We ran r²SCAN molecular dynamics on a PKA on the Ga sublattice of GaN (gallium nitride) [P6₃mc] (wurtzite lattice, 4 N nearest neighbours, simulation cell of 192 atoms at 0 K, initial velocity at roughly 3° to [0001] and 3° to the direction towards a bonded neighbour, along a line passing 0.1 Å from the N atom 1.9 Å in front) (remark: not checked against measurements; from the kinematics of one head-on collision with a free atom) and found that its minimum incident H ion energy to transfer the threshold displacement energy (any surviving defect) is 730 eV, its minimum incident He ion energy to transfer the threshold displacement energy (any surviving defect) is 200 eV, its minimum incident B ion energy to transfer the threshold displacement energy (any surviving defect) is 88.2 eV, its minimum incident F ion energy to transfer the threshold displacement energy (any surviving defect) is 60.9 eV, its minimum incident Ar ion energy to transfer the threshold displacement energy (any surviving defect) is 44.3 eV and its minimum incident As ion energy to transfer the threshold displacement energy (any surviving defect) is 41.1 eV.